Calculated properties

Al2SnTe (I-42d); PBEsol+D3(BJ)+SOC; calculated band gap Eg 0.82 eV